Ni3Sn-type Ni₃In, Al replacing In, 1 in every 6 substituted
functional: HSE03
N(E) within ~0.4 eV of E_F: 0.405 states/eV per atom
spin polarization ratio near the Fermi energy: -35.60 %
maximum spin magnetic moment on a single atom: 0.690 μB